First-principles data

Pd8Mn in #139 / PBEsol+SOC / electronic density of states near the Fermi level (within about 0.2 eV): 1.413 states/eV per atom / max. atomic spin moment m_s: 3.866 μB / largest orbital moment magnitude on any atom: 0.015 μB
CrRuBr6 in #12 / PET-OMat-S (machine-learned potential) (remark: doubtful: it includes the strain energy of another functional's geometry) / enthalpy of formation: -0.55 eV atom⁻¹
germanium disulfide (GeS2) in #122, +2% (100) biaxial strain / DFT-HSE06 / theoretical minimum direct band gap: 3.805 eV / strain energy E_s: 3.496 meV/atom / average in-plane stress (tensile positive): 1.103 GPa
stillwellite-type calcium borophosphate / DFT-PBEsol / electron effective mass: 0.52 mₑ
Zr4FeN2 in #63, AFM, alternating (001) planes / DFT-r2SCAN (remark: doubtful) / max. atomic spin moment m_s: 1.362 μB
zirconium disulfide (ZrS2) in #186 / r2SCAN+rVV10 / harmonic mean of the directional hole effective masses: 0.828 mₑ
Ba3Nb2TiO9 in #164 / DFT-PBEsol / bulk modulus: 181 GPa
Fe4ZnGa3 in #166, uniaxial strain ∥ [1-100]: -2.4% / DFT-PBEsol / magnetic moment per atom: 0.50 Bohr magnetons per atom
MgPt4PdSb in #123 / MACE-MPA-0 (machine-learned potential) / elastic stiffness c44: 64.88 GPa / ν_H: 0.340 / polycrystalline P-wave velocity: 4.064 km/s / shear sound speed (polycrystalline): 2.003 km/s / elastic-constant Debye temperature T_D: 259.2 K
VAg3 in I4/mmm / DFT (LDA) (remark: not the ground state) / volume per atom: 15.6 Å^3/atom
Li2CdGeTe4 in #121 / GAM / electron effective mass: 0.14 mₑ
ZrFePd2 in #139 / EAM (force field) (remark: without LO-TO splitting) / maximum zone-center phonon frequency (no LO-TO splitting): 241 cm⁻¹
Ag2CdGeS3Se in #8 / HISS / volume per atom: 23.7 Å^3/atom
SbIn3S6 in #11 / DFT-HSE06 / theoretical minimum direct band gap: 2.345 eV
B5AlN4P2 in R3, +0.5% biaxial strain in the (0001) plane / rSCAN / volume per atom: 9.0 Å^3/atom
CdZn3S3Se in #8, keeping the MgZn3S3Se lattice / rVV10 / theoretical minimum direct band gap: 1.402 eV